First-principles data

DFT-r2SCAN run on PuCu2Li2S4 [#12] finished: unsigned quadrupole coupling constant (QCC) of Cu = 1.24 MHz, highest zero-field quadrupole resonance frequency of the Cu nuclei = 0.659 MHz
r2SCAN+U run on A-site-ordered perovskite Fe4Cu3CaO12 [#204] finished: unsigned quadrupole coupling constant (QCC) of Cu = 69.0 MHz, highest zero-field quadrupole resonance frequency of the Cu nuclei = 34.7 MHz, iron electric field gradient (Vzz) = -3.25 ×10²¹ V/m², electric field gradient asymmetry η at the iron nucleus = 0.28, oxygen electric field gradient (Vzz) = -10.6 ×10²¹ V/m², electric field gradient asymmetry η at the oxygen nucleus = 0.29
DFT-r2SCAN run on Ca2TiIr3Ge4 [P-4m2] finished: unsigned quadrupole coupling constant (QCC) of Ti = 18.1 MHz, highest zero-field quadrupole resonance frequency of the Ti nuclei = 3.87 MHz
DFT-r2SCAN run on ordered ZnIn0.5Ga2.5 [#71] finished: unsigned quadrupole coupling constant (QCC) of In = 90.1 MHz, highest zero-field quadrupole resonance frequency of the In nuclei = 15.0 MHz
DFT-r2SCAN run on ScInO [R-3m] finished: unsigned quadrupole coupling constant (QCC) of In = 310 MHz, highest zero-field quadrupole resonance frequency of the In nuclei = 51.7 MHz, oxygen electric field gradient (Vzz) = -0.96 ×10²¹ V/m², electric field gradient asymmetry η at the oxygen nucleus = 0.00, unsigned quadrupole coupling constant (QCC) of O = 0.594 MHz, highest zero-field quadrupole resonance frequency of the O nuclei = 0.178 MHz
r2SCAN+rVV10 run on C6H8KN5O2 [#15] finished: unsigned quadrupole coupling constant (QCC) of O = 7.82 MHz, highest zero-field quadrupole resonance frequency of the O nuclei = 2.12 MHz
DFT-r2SCAN run on TaMnP [Pnma] finished: unsigned quadrupole coupling constant (QCC) of Mn = 15.3 MHz, highest zero-field quadrupole resonance frequency of the Mn nuclei = 4.44 MHz, phosphorus electric field gradient (Vzz) = 1.34 ×10²¹ V/m², electric field gradient asymmetry η at the phosphorus nucleus = 0.88
DFT-r2SCAN run on Ca2Cu2ThS5 [C2/m] finished: unsigned quadrupole coupling constant (QCC) of Cu = 5.85 MHz, highest zero-field quadrupole resonance frequency of the Cu nuclei = 2.92 MHz, thorium electric field gradient (Vzz) = 10.4 ×10²¹ V/m², electric field gradient asymmetry η at the thorium nucleus = 0.59, unsigned quadrupole coupling constant (QCC) of Th = 783 MHz, highest zero-field quadrupole resonance frequency of the Th nuclei = 222 MHz